| Compound | Symmetry | Case | Functional | Calculated bandgap energy [eV] |
|---|---|---|---|---|
| (11-20) rhombohedral CdHg4Se2Te3 surface | R3m, no. 160 | 6.8 Å film | HSE | 1.48 |